Computed values

In2V2O7 (space group Fd-3m) by r2SCAN+U → mass per unit volume 6.18 g/cm3, energy relative to competing phases 69 meV/atom
HfTiRe(001) surface (space group Imma) by r2SCAN meta-GGA → specific surface energy 2.61 J/m²
HfMnIr2 (space group P4/mmm) by r2SCAN meta-GGA → maximum local magnetic moment 3.88 μ_B, μ_0M 0.00 T, Fermi-level spin polarization magnitude 0.00 %, magnetic energy difference ΔE = E_other − E_FM (lowest-energy other order) -111 meV per magnetic atom
CrP2 (space group C2/m), interstitial He by r2SCAN meta-GGA → net cell magnetic moment change ΔM for one added He atom 0.00 μ_B
FeCo4Al3 (space group P4/mmm), (111) surface by r2SCAN meta-GGA → electron work function 4.62 eV
CaGa2Te4 (space group Cccm) by r2SCAN+rVV10 → volume 31.1 Å^3/atom
Ba3H2As4O14 (space group C2/c) by r2SCAN meta-GGA → formation energy from the elements -1.98 eV atom⁻¹
La2Sn3O9 (space group P63/mmc) by HSE06 hybrid DFT → calculated electronic band gap 3.42 eV
Sc3IrSi3 (space group Pnma) by r2SCAN meta-GGA → mass per unit volume 5.73 g/cm3, energy relative to competing phases -14 meV/atom, cohesive energy 5.78 eV atom⁻¹, electronic density of states at the Fermi level N(E_F) 0.48 per eV per atom
Zr5Sn3C(10-10) surface (space group P63/mcm) by DFT (PBEsol) → specific surface energy 1.54 J/m²
TaWB (space group Cmcm) by r2SCAN meta-GGA → net spin moment 0.00 μ_B/atom
double hexagonal close-packed La(10-13) surface by r2SCAN meta-GGA (remark: perhaps lowered by a distortion) → specific surface energy 0.79 J/m²
Zr8O2N3 (space group R-3m), neutral nitrogen monovacancy (VN), N-rich growth conditions by r2SCAN meta-GGA → formation energy E_f 3.41 eV
Pb5Ti5O14 (space group P1) by r2SCAN+U → formation energy from the elements -2.43 eV atom⁻¹
Mn2CoGe (space group Imm2) by r2SCAN meta-GGA → crystal elongation from the Wulff construction 1.06, equilibrium crystal shape (ECS) flatness 1.04, mean specific surface energy of the Wulff polyhedron 1.252 J/m², formation energy ΔE_f for a 5 nm crystallite 0.000 eV atom⁻¹
ordered Sn0.875Si0.125O2 (space group R-3) by r2SCANh → net spin moment 0.00 μ_B/atom